Within r2SCAN+rVV10, HoTeI [Pmmn, no. 59] is found to have a mean Bader charge (Ho) of 1.82 e, a mean Bader charge (Te) of -1.18 e and a mean Bader charge (I) of -0.64 e.
ordered Ta₀.₇₅Nb₀.₂₅Mo₂ [Immm, no. 71] was studied in r2SCAN, where its mean Bader charge (Ta) equals 0.56 e, its mean Bader charge (Nb) equals 0.67 e and its mean Bader charge (Mo) equals -0.29 e.